DFT results

compound, space group, system, functional, remark, result
Y2Zr2GeSi, P4mm, -, PET-OMat-S (machine-learned potential), without LO-TO splitting, maximum zone-center phonon frequency (no LO-TO splitting) 256 1/cm
Ru3Al5, Cmm2, -, PET-MAD-S 1.6 (machine-learned potential), -, formation energy from the elements -0.45 eV atom⁻¹
LaIrSn3, I4mm, -, HSE, -, calculated band-gap energy 0.00 eV
SrAg2SiS3Se, "P1, #1", -, PET-OMAD-S (machine-learned potential), -, volume 21.9 Å^3/atom
Sc3RuAg2, "P4/mmm, #123", "uniaxially strained by +2% along [001], zero transverse strain", PET-OMat-S (machine-learned potential), without LO-TO splitting, maximum zone-center phonon frequency (no LO-TO splitting) 277 1/cm
MoPt2-type VPt2, "Immm, #71", -, SG4, without LO-TO splitting, maximum zone-center phonon frequency (no LO-TO splitting) 239 1/cm
LaZrNi2Ge2, "P-3m1, #164", -, HSE, -, calculated band-gap energy 0.00 eV
CaSnSeO6, "P312, #149", -, v2-sregTM, -, mh* (harmonic average over directions) 3.905 m_e
Mg2Zn3S5, "R3m, #160", "[1-100], [11-20] shear strain component = +2.25%", r²SCAN, -, elastic strain energy 0.934 meV/atom; τ 0.640 GPa
MoNiAl2, Fm-3m, -, MACE-MPA-0 (machine-learned potential), without LO-TO splitting, maximum zone-center phonon frequency (no LO-TO splitting) 327 1/cm
In2Ga5Sb7, "I-4m2, #119", -, GGA-PBEsol, -, formation energy from the elements -0.09 eV atom⁻¹
Ta3Mn2Fe, "P4/mmm, #123", -, GGA-PBEsol, -, magnetization M 0.10 μB per atom
BaAlGaTe4, P-42m, -, GGA-PBEsol, -, volume 33.8 Å^3/atom
dehydroxylated pyrophyllite (Al2Si4O11), "P-1, #2", "+2.25% equibiaxial strain in (001), other strain components zero", rVV10, -, lowest zone-center optical phonon frequency (negative if imaginary) 89.36 1/cm
Sr2CaAl3, "P4/mmm, #123", -, HSE12, -, average DOS within approximately ±0.2 eV of the Fermi level 0.437 states/eV per atom
NbRh2Al3, "P4/mmm, #123", "+2% equibiaxial strain in (001), other strain components zero", OFR2, -, calculated band-gap energy 0.00 eV